{"formula": "C1 Ta2 (11-20) surface", "sg": "R-3m, No. 166", "case": "thickness t = 4.6 Å", "xc": "PBE", "DOS near EF (about ±0.2 eV) [states/eV per atom]": 0.765}